Calculated properties

When Zn substituting for Mg in BaCaMgAu2 (I-4m2) (1 in 5) is calculated with HSE06, the substitutional energy is 0.13 eV. When the Si_Al defect (site 4 of 6) in monoclinic Ru2NiAgAl6 (C2) (sublattice concentration 1/18) is calculated with r²SCAN, the substitutional energy is 1.17 eV. When the Y_Sn defect in chalcopyrite zinc tin phosphide (I-42d) (sublattice concentration 1/8) is calculated with HSE06 (remark: doubtful: it includes the strain energy of another functional's geometry), the substitutional energy is -0.39 eV. When the Ca_Mg defect (next to 1 Al, 4 Cu and 8 Mg) in tetragonal Mg2CuAl (P4mm) (sublattice concentration 1/16) is calculated with AM05 (remark: doubtful: it includes the strain energy of another functional's geometry), the substitutional energy is 0.11 eV.